First-principles data

Task: estimate the PW91 result for Li2CuCl3 (space group P-3m1, trigonal) (under 6 GPa pressure).
Answer: calculated band-gap energy 2.7 eV

Q: What does PBE+SOC give for Hf3ZrN4 (space group C2/c, monoclinic)?
A: The calculated band-gap energy is 0.0 eV.

Task: estimate the PBE0 result for Al4AsP3 (space group P-43m, cubic).
Answer: calculated band-gap energy 2.7 eV

Task: estimate the HSE06 result for a sheet of WMoO6 (ε_biax = +2% in plane).
Answer: calculated band-gap energy 2.9 eV

Task: estimate the PBEsol result for Sc3InAlN5 (space group Cm).
Answer: calculated band-gap energy 1.2 eV

Task: estimate the HSE06 result for anti-CdCl2-type Cs2O (space group R-3m) (-1% biaxial strain in the (0001) plane).
Answer: calculated band-gap energy 2.0 eV
When unstrained Cs2O (R-3m) is measured, the band gap is 2.0 eV.

Q: What does HSE06 give for KBiHf2O6 (space group Pmm2)?
A: The calculated band-gap energy is 4.5 eV.

Task: estimate the SCAN result for CdCoO2 (space group Pmmm, orthorhombic) (under 4.5 GPa pressure).
Answer: calculated band-gap energy 0.6 eV

Q: What does PBEsol give for Hf2Zr3VN6 (space group C2) (+1.5% uniaxial strain along [010])?
A: The calculated band-gap energy is 0.0 eV.

Task: estimate the PBE result for Hf2SnSe6 (space group Immm, orthorhombic).
Answer: calculated band-gap energy 0.0 eV

Task: estimate the PBE+rVV10L result for a sheet of ReMoS4.
Answer: calculated band-gap energy 0.0 eV

Q: What does GW (G0W0@PBE) give for BeCd2S2Se (space group P3m1)?
A: The calculated band-gap energy is 2.4 eV.

Q: What does TPSS give for cubic ZrO2?
A: The calculated band-gap energy is 3.4 eV.
Experimentally, it has a band gap of 5.8 eV (cubic fluorite, indirect).

Q: What does r2SCAN give for a sheet of InSbSeTe2 (using the BiSbSeTe2 cell parameters)?
A: The calculated band-gap energy is 0.8 eV.

Task: estimate the PBE0@PBE result for KLaTe2 (space group R-3m, rhombohedral) (under uniaxial strain of -2% in the [1-100] direction).
Answer: calculated band-gap energy 2.7 eV

Q: What does PBE0 give for Ge4Si (space group Imma, orthorhombic)?
A: The calculated band-gap energy is 1.5 eV.
Measurements on Ge0.8Si0.2 (alloy, Fd-3m) find a band gap of 0.86 eV (single crystal).

Task: estimate the HSE06@PBE result for 6H-ZnS (space group P6_3mc, hexagonal).
Answer: calculated band-gap energy 3.4 eV
As measured, it has a band gap of 3.84 eV (6H).

Task: estimate the HSE06@PBE result for PbSi4C7 (space group P-6, hexagonal).
Answer: calculated band-gap energy 0.7 eV

Q: What does PBE give for Co2CrFe3O8 (space group R-3m) (+0.75% biaxial strain in the (0001) plane)?
A: The calculated band-gap energy is 0.0 eV.

Q: What does HSE06@PBE give for SnAl2SiO6 (space group R3, rhombohedral)?
A: The calculated band-gap energy is 3.0 eV.

Q: What does PBEsol give for NbMoS2Se2 (space group P3m1, trigonal)?
A: The calculated band-gap energy is 0.0 eV.

Task: estimate the PBEsol result for a sheet of H2CdO2.
Answer: calculated band-gap energy 2.2 eV

Task: estimate the PBE+SOC result for AuAg (space group R-3m, rhombohedral).
Answer: calculated band-gap energy 0.0 eV

Task: estimate the SCAN result for Bi2Ru2O7 pyrochlore (-0.5% equibiaxial strain in (001)) (remark: doubtful: the gap is so narrow that the bands may be crossed or inverted).
Answer: calculated band-gap energy 0.0 eV

Q: What does GW (G0W0@LDA) give for rock-salt CaS (space group Fm-3m, cubic) (under uniaxial strain of -1% in the [001] direction)?
A: The calculated band-gap energy is 4.2 eV.
Experiment gives unstrained CaS (Fm-3m) a band gap of 4.41 eV.

Task: estimate the HSE06@PBE result for WSeTe (space group P-6m2, hexagonal).
Answer: calculated band-gap energy 1.1 eV

Q: What does HSEsol give for PbCd4S4Se (space group I-4m2, tetragonal)?
A: The calculated band-gap energy is 1.8 eV.

Q: What does LDA give for WSiC2 (space group P3m1, trigonal) (+1% equibiaxial strain in (0001))?
A: The calculated band-gap energy is 0.0 eV.

Q: What does PBE give for TiNbAl6 (space group C2/m) (+2% biaxial strain in the (100) plane)?
A: The calculated band-gap energy is 0.0 eV.

Task: estimate the revPBE result for Nb2Ti2CN3 (space group Cmmm, orthorhombic).
Answer: calculated band-gap energy 0.0 eV

Task: estimate the PBE0 result for LaYO3 (space group P3m1, trigonal).
Answer: calculated band-gap energy 6.3 eV

Task: estimate the r2SCAN result for Pb2TiCrO6 (space group P4/mmm, tetragonal).
Answer: calculated band-gap energy 0.0 eV